Task: estimate the DFT (r2SCAN) result for an O atom (bonded to 1 In and 2 Ga; 3.44 Å from the defect) at an O vacancy holding one H (charge +1; as H on metal; the missing O was bonded to 3 In; nearest metals In at 2.0 Å, In at 2.1 Å, In at 2.4 Å, Ga at 3.1 Å and Zn at 3.3 Å) in amorphous mixed oxide of indium, gallium and zinc in the atomic proportions 2:3:1 (remark: such values missed their lab check; a learned potential made the glass).
Answer: ¹⁷O quadrupolar coupling constant C_Q 4.24 MHz and quadrupolar asymmetry parameter ηQ 0.82